Computed values

- EuIr2Ge2 in I4/mmm: MACE-MPA-0 (machine-learned potential) lowest zone-center optical phonon frequency (negative if imaginary) 67.72 cm^-1
- Ti2Nb2Ru in I4/mmm: DFT (r2SCAN) (remark: without LO-TO splitting) ω_max(Γ) 315 cm^-1
- Mo3Ag in P2/m: r2SCAN+SOC mean atomic volume 16.0 A^3/atom
- L12 NbRu3, +1% [001] uniaxial strain: DFT (PBEsol) lowest zone-center optical phonon frequency (negative if imaginary) 141.3 cm^-1
- NaInZrF6 in P312: r2SCAN+SOC (remark: doubtful) orientationally averaged effective hole mass (harmonic average) 1.996 m0
- Y2Ag in I4/mcm: hybrid DFT (HSE06) lowest zone-center optical phonon frequency (negative if imaginary) 57.24 cm^-1
- CaAlSbO in P6_3mc: PET-MAD-S 1.6+D3(BJ) (machine-learned potential) lowest zone-center optical phonon frequency (negative if imaginary) 64.08 cm^-1, mean κ_lat (T = 300 K) 4.739 W/(m K), in-plane (⊥ c) lattice thermal conductivity at 300 K 4.845 W/(m K), lattice thermal conductivity κL along c at 300 K 4.528 W/(m K), isotopically pure lattice thermal conductivity κ_pure at 300 K, averaged over x, y and z 4.759 W/(m K)
- Ti4AlAsN2 in P-6m2: SCAN mean atomic volume 12.9 A^3/atom